First-principles data

ordered CdTe0.75Se0.25 [Cm]
functional: PBEsol
volume per atom: 32.7 A^3/atom

intermetallic Co4Cu3PtNi6 [P1]
functional: PBEsol
density of electronic states g(E) within roughly 0.4 eV on either side of the Fermi level: 1.152 states/eV per atom
spin polarisation near the Fermi level: -62.06 %
maximum local spin moment: 1.728 μ_B
energy of mixing ΔE_mix (reference states: Co2Pt2Ni3 and Co2Cu2Ni3, both in space group C2/m): -0.477 meV per atom

Ag2Mn2TiSe6 [P-31m]
functional: r²SCAN
volume per atom: 21.3 A^3/atom

magnesium scandium tantalum nitride (MgSc2TaN4) [P2/m], substitutional Mo on the Ta site, on 1 of 4 sublattice sites
functional: PET-MAD-S 1.6 (machine-learned potential)
substitution energy: 2.10 eV

Zn2Si3O8 [C2/m], substitutional Cd on the Zn site, on 1 of 6 sublattice sites
functional: GAM
computed largest spacing between adjacent energy levels near the Fermi level: 2.996 eV
computed energy gap between occupied and unoccupied states: 2.996 eV

Cu2MnTeO6 [R3], neutral Cu vacancy (3-fold site), calculated in a cell of 40 atoms
functional: PBEsol
remark: doubtful
mean outward NN displacement Δr around the defect: 0.156 angstrom

calcium gold silicide (CaAu2Si2), (100) slab, thickness of about 11 Å, with substitution of the outermost Au by Cu
functional: PBEsol
density of electronic states g(E) within roughly 0.2 eV on either side of the Fermi level: 0.437 states/eV per atom

zirconium rhodium arsenide (ZrRhAs) [Pnma]
functional: rVV10
remark: doubtful: it includes the strain energy of another functional's geometry
ΔEf: -0.92 eV/atom

strontium lanthanum indium telluride (Sr2LaInTe4) [P2/m], substitutional Sb on the Te site (next to 2 In, 1 La and 3 Sr), on 1 of 16 sublattice sites
functional: HSE06
computed energy gap between occupied and unoccupied states: 0.000 eV

chromium vanadium molybdenum oxide (CrV2MoO6) [R3]
functional: r²SCAN
remark: not the ground state; doubtful
unit-cell edge length a: 5.026 angstrom
lattice parameter c: 14.09 angstrom

strontium niobium oxide (Sr2NbO4) [I4/mmm], neutral interstitial Ar atom, calculated in a cell of 35 atoms
functional: r²SCAN
density of electronic states g(E) within roughly 0.4 eV on either side of the Fermi level: 0.349 states/eV per atom

Y3Pd2Sn3 [P-62m], (10-10) surface, 13.1 Å film
functional: r2SCAN+SOC
remark: doubtful
density of electronic states g(E) within roughly 0.2 eV on either side of the Fermi level: 0.584 states/eV per atom

Cs2I3Br [Cm]
functional: PBEsol
remark: doubtful
hole effective mass (harmonic mean over directions): 0.578 m₀

RhP3 (rhodium triphosphide) [Im-3], substitutional Fe on the Rh site, on 1 of 8 sublattice sites
functional: r²SCAN
substitution energy: 1.16 eV

(110)-oriented intermetallic Y2RhPd surface [Fm-3m], film 9.7 angstroms in thickness
functional: r²SCAN
density of electronic states g(E) within roughly 0.2 eV on either side of the Fermi level: 0.549 states/eV per atom

intermetallic Rh2Sn3 [P6_3/mmc]
functional: r²SCAN
volume per atom: 20.4 A^3/atom

(100)-oriented intermetallic Pt5Cu4 surface [I4/mmm], film 12.1 angstroms in thickness
functional: r2SCAN+SOC
density of electronic states g(E) within roughly 0.2 eV on either side of the Fermi level: 0.939 states/eV per atom

(10-10)-oriented Ba3Se2Po surface [P-3m1], film 12.3 angstroms in thickness
functional: r²SCAN
computed lowest direct bandgap: 1.598 eV

ZrHfS3Te [P2/m], substitutional Sc on the Hf site (4-fold site), on 1 of 4 sublattice sites
functional: PBEsol
computed energy gap between occupied and unoccupied states: 0.000 eV

CdKSbCl6 [P312]
functional: HSE06
unit-cell edge length a: 6.915 angstrom
lattice parameter c: 6.919 angstrom

magnesium scandium sulfide (MgScS2) [R-3m], (11-20) slab, film 7.2 angstroms in thickness
functional: r2SCAN+rVV10
γ_surf: 1.26 J m-2

intermetallic Fe3Sn, (10-10) slab, ~9 Å thick
functional: PBEsol
magnetic moment per atom: 1.65 Bohr magnetons per atom

RhPtPd4, (001) film, about 13 Å thick (on the ordered crystal's own axes)
functional: HSE06
computed VBM–CBM gap: 0.00 eV

(100)-oriented intermetallic Ba2Sr3Pd surface [Immm], film 4.4 angstroms in thickness
functional: PBEsol
density of electronic states g(E) within roughly 0.2 eV on either side of the Fermi level: 1.534 states/eV per atom